crystal & symmetry & case & functional & remark & A$_{iso}$(¹¹⁵In) [MHz] & axial component of the ¹¹⁵In hyperfine tensor, (A∥ − a$_{iso}$)/2 [MHz] \\
\hline
bixbyite In2O3 & Ia-3 & Cd on In's site, charge 0, spin 1/2, on the In site with 6 O at a mean 2.19 Å, about C2 symmetry, nucleus: In with 6 O at 2.14 to 2.23 Å, 4.33 Å from the atom with the most spin, mean of 2 alike & HSE06 & the isotropic part lacks core polarization & -32.4 & -0.63 \\